1. diamond cubic Si [Fd-3m], S–C complex (S(Si)–C(i)), charge +1, spin 1/2, about Cs symmetry, nucleus: Si with 4 Si at 2.35 to 2.36 Å, 3.37 Å from the atom with the most spin, mean of 2 alike: HSE06 hybrid DFT (remark: the isotropic part lacks core polarization) ²⁹Si isotropic hyperfine coupling constant -23.5 MHz, anisotropic part b of the silicon-29 hyperfine interaction (where A∥ = a + 2b) -5.07 MHz